DFT results

Within AM05, trigonal Pt2AgGa2 (P-3m1) is found to have a frequency of the lowest Γ-point optical mode (negative values denote imaginary frequencies) of 68.40 cm^-1.
Within r²SCAN, tetragonal Zn4SSe2Te (I-42m) (-3% strain along [001], no Poisson relaxation) is found to have an energy relative to the unstrained structure of 5.883 meV per atom and a uniaxial stress (tension positive) of -2.741 GPa.
Within PBEsol, tetragonal Ba2Cu2CoO2Se2 (I4/mmm) is found to have a heat of formation of -1.31 eV atom⁻¹.
Sc2TiB6 (P6/mmm) was studied in r2SCAN+rVV10, where its atomic volume equals 9.5 Å³/atom.
orthorhombic MgHgTh2N4 (Pmm2) was studied in HSE06, where its G_VRH equals 51.76 GPa, its Young's modulus (Voigt–Reuss–Hill average) equals 132.4 GPa, its ν_VRH equals 0.279, its vL (polycrystal) equals 4.218 km s⁻¹, its transverse acoustic velocity vT in polycrystalline form equals 2.335 km s⁻¹ and its Debye temperature ΘD from the average sound velocity equals 305.5 K.
Within PBEsol, orthorhombic Ba6Sr2CaZn3 (Cmm2) (remark: doubtful: it relaxed to a cell whose proportions differ from the given one's by over 8%) is found to have an atomic volume of 41.3 Å³/atom.
Within LDA, monoclinic Al8CoPtNi2 (C2/m) is found to have an atomic volume of 13.3 Å³/atom.
Zr3Pd4Bi2As2 (I-42m) was studied in r2SCAN+SOC, where its heat of formation equals -0.65 eV atom⁻¹.